Calculated properties

compound, space group, case, theory, remark, isotropic ¹⁷O hyperfine coupling a [MHz], axial ¹⁷O hyperfine coupling b (A∥ = a + 2b) [MHz], quadrupole coupling eQVzz/h of ¹⁷O [MHz], net spin on the atom (in its Voronoi cell) [electrons]
wurtzite zinc oxide, "P63mc, No. 186", "pair made of a Zn-site vacancy and Zn-site Cu (V_{Zn}–Cu_{Zn}), charge 0, spin 3/2, about C1 symmetry, nucleus: O with 1 Cu at 1.90 Å and 3 Zn at 2.01 to 2.02 Å, 1.9 Å from the atom with the most spin, mean of 2 alike", PBEsol on HSE06 geometries, another electronic state than HSE06's; sensitive to the k-mesh, -8.62, -6.31, -1.93, 0.169